Computed values

According to r2SCAN meta-GGA, Co$_{3}$Ni$_{6}$S$_{8}$ (space group No. 44) has a net magnetic moment μ of 0.1 μ_B/atom.
According to r2SCAN meta-GGA, TcCeSr$_{2}$O$_{6}$ (space group No. 14) has a net magnetic moment μ of 0.0 μ_B/atom.
At the r2SCAN+U level, Ca2FeAsO6 (space group P4mm) shows a net magnetic moment μ of 0.0 μ_B/atom.
At the r2SCAN meta-GGA level, PtPd$_{3}$Ni$_{2}$ (space group No. 12) shows a net magnetic moment μ of 0.5 μ_B/atom.
According to r2SCAN meta-GGA, MnScB$_{4}$ (space group No. 191) has a net magnetic moment μ of 0.4 μ_B/atom.
According to r2SCAN meta-GGA, Ni$_{25}$Ba$_{6}$S$_{27}$ (space group No. 221) has a net magnetic moment μ of 0.0 μ_B/atom.
According to r2SCAN meta-GGA, GdAl (space group Cmcm) has a net magnetic moment μ of 0.0 μ_B/atom.
According to r2SCAN+U, Pu$_{3}$BiRb$_{4}$O$_{12}$ (space group No. 2) has a net magnetic moment μ of 0.1 μ_B/atom.
At the r2SCAN+rVV10 level, RbAgYCl6 (space group C2) shows a net magnetic moment μ of 0.0 μ_B/atom.
According to r2SCAN+rVV10, NaTlNpS3 (space group P21/m) has a net magnetic moment μ of 0.0 μ_B/atom.
At the r2SCAN+U level, NaLi2MnO4 (space group Pmn21) shows a net magnetic moment μ of 0.2 μ_B/atom.
According to r2SCAN meta-GGA, CoMnRbAs$_{2}$ (space group No. 119) has a net magnetic moment μ of 0.2 μ_B/atom.
At the r2SCAN meta-GGA level, PtFe$_{2}$Ge (space group No. 123) shows a net magnetic moment μ of 1.4 μ_B/atom.
At the r2SCAN+rVV10 level, EuNaFr$_{2}$Br$_{6}$ (space group No. 225) shows a net magnetic moment μ of 0.0 μ_B/atom.
At the r2SCAN meta-GGA level, Ir$_{2}$RuSr$_{6}$O$_{12}$ (space group No. 12) shows a net magnetic moment μ of 0.2 μ_B/atom.
At the r2SCAN meta-GGA level, InNi$_{2}$Sc$_{8}$ (space group No. 12) shows a net magnetic moment μ of 0.0 μ_B/atom.